DFT results

| Crystal | Case | Functional | Remark | Result |
|---|---|---|---|---|
| β-Si3N4(0001) with 6.0 OH and 6.0 NH per nm² | reaction O-[C3H9Si]* + MoO2Cl2 → O-MoOCl2(O[C3H9Si])* at a full inhibitor layer of (dimethylamino)trimethylsilane (bound by SiMe3(NMe2) + H* → SiC3H9* + C2H7N; 2.0 per nm²), 1.50 nm² cell, gas at 10 Pa | transition-state theory on r²SCAN+rVV10 | not checked against measurements; the slab has a lower form; with estimated vibrations | log10 of the net turnover frequency in s⁻¹ at 250 °C, neglecting competing reactions -20.6; log10 of the net turnover frequency in s⁻¹ at 400 °C, neglecting competing reactions -16.1; log10 of the net turnover frequency in s⁻¹ at 550 °C, neglecting competing reactions -13.2 |
| bare Ru(0001) | reaction [C4H10O3P]H* + HfCp(NMe2)3 → [C4H10O3P]Hf(C5H5)(NMe2)2* + HNMe2 (HfCp(NMe2)3 = (cyclopentadienyl)tris(dimethylamido)hafnium) at a full inhibitor layer of butylphosphonic acid (bound by BuPO3H2 → PC4H10O3* + ½ H2; 5.7 per nm²), 1.57 nm² cell, gas at 10 Pa | transition-state theory on rev-vdW-DF2//r²SCAN+rVV10 | not checked against measurements; from a constrained structure, not a true saddle; its electronic state is in doubt; the final products' energy is unknown; the reference layer relaxed to a lower form; with estimated vibrations | log10 of the net turnover frequency in s⁻¹ at 150 °C, neglecting competing reactions -76.3; log10 of the net turnover frequency in s⁻¹ at 250 °C, neglecting competing reactions -63.0; log10 of the net turnover frequency in s⁻¹ at 350 °C, neglecting competing reactions -54.0 |
| amorphous SiO₂ dried to 1.4 free OH per nm², with strained Si atoms exposed | reaction Hf(NMe2)4 → HfC4H12N2* + C2H6N* + C2H6N* (Hf(NMe2)4 = tetrakis(dimethylamido)hafnium) at a full inhibitor layer of butanethiol (bound by BuSH → C4H9S* + H*; 0.7 per nm²), 1.45 nm² cell, gas at 10 Pa | transition-state theory on rev-vdW-DF2//r²SCAN+rVV10 | not checked against measurements; an unconfirmed saddle; one patch of a glass that a learned potential made; the product can fall back, so it assumes a further step that takes 1 s; the slab has a lower form; with estimated vibrations | log10 of the net turnover frequency in s⁻¹ at 150 °C, neglecting competing reactions -3.1; log10 of the net turnover frequency in s⁻¹ at 250 °C, neglecting competing reactions -6.3; log10 of the net turnover frequency in s⁻¹ at 350 °C, neglecting competing reactions -8.6 |
| F-terminated amorphous Al₂O₃ (7.2 F nm⁻²) | reaction HfCl4 → HfCl3* + Cl*, 1.11 nm² cell, gas at 10 Pa | transition-state theory on optB88-vdW//r²SCAN+rVV10 | r2SCAN+rVV10 missed its lab check on sticking probabilities; an unconfirmed saddle; includes a rearrangement of the surface; one patch of a glass that a learned potential made; the product can fall back, so it assumes a further step that takes 1 s; the slab has a lower form; with estimated vibrations | log10 of the net turnover frequency in s⁻¹ at 150 °C, neglecting competing reactions 3.2; log10 of the net turnover frequency in s⁻¹ at 250 °C, neglecting competing reactions 1.3; log10 of the net turnover frequency in s⁻¹ at 350 °C, neglecting competing reactions -1.2; log10 of the net turnover frequency in s⁻¹ at 450 °C, neglecting competing reactions -2.9 |
| amorphous HfO₂ surface bearing 6.7 OH groups per nm² | reaction Hf(NMe2)4 → HfC8H24N4(H)* (in which the surface's O-H bond parts, with what it took from the surface in brackets; Hf(NMe2)4 = tetrakis(dimethylamido)hafnium) at a full inhibitor layer of ethanol (bound by EtOH + OH* → C2H5O* + H2O; 5.9 per nm²), 1.19 nm² cell, gas at 10 Pa | transition-state theory on ωB97M-V//r²SCAN+rVV10 | not checked against measurements; a product has no bond to the surface, and might desorb; one patch of a glass that a learned potential made; the product can fall back, so it assumes a further step that takes 1 s; with estimated vibrations | log10 of the net turnover frequency in s⁻¹ at 150 °C, neglecting competing reactions -31.3; log10 of the net turnover frequency in s⁻¹ at 250 °C, neglecting competing reactions -29.3; log10 of the net turnover frequency in s⁻¹ at 350 °C, neglecting competing reactions -27.9 |
| W(110), with half a layer of O in threefold hollows (2×1) | reaction SiMe3(NMe2) → SiMe3* + NMe2* (SiMe3(NMe2) = (dimethylamino)trimethylsilane), 1.13 nm² cell, gas at 10 Pa | transition-state theory on r²SCAN+rVV10 | this method missed its lab check on sticking probabilities; with estimated vibrations | log10 of the net turnover frequency in s⁻¹ at 150 °C, neglecting competing reactions -2.0; log10 of the net turnover frequency in s⁻¹ at 250 °C, neglecting competing reactions -2.3; log10 of the net turnover frequency in s⁻¹ at 350 °C, neglecting competing reactions -2.5; log10 of the net turnover frequency in s⁻¹ at 450 °C, neglecting competing reactions -3.0 |